Computed values

ordered Ge$_{0.25}$Si$_{0.75}$ (space group P2/m), (010) in-plane biaxial strain of -1.5%, no out-of-plane cell relaxation
functional: DFT-r2SCAN
lowest optical phonon frequency at Γ (imaginary shown as negative): 79.35 1/cm